Calculated properties

Calculations on a bilayer of α-In2Se3-type In2S3 (fourfold side down) on α-In2Se3-type In2S3 (fourfold side up) midway between AcBbA BcCaB and AcBbA CaAbC stacking (compressive normal stress of 8 GPa across the layers, letters run bottom to top, capital letters denote anions) with optB86b-vdW (remark: not checked against measurements; a layer's own planes slip at some shifts, so it may keep its form only by symmetry) yield an energy (enthalpy) relative to AcBbA BcCaB stacking of 89.53 meV per unit cell and a vertical distance between the nearest atomic planes of adjacent layers of 2.420 Å.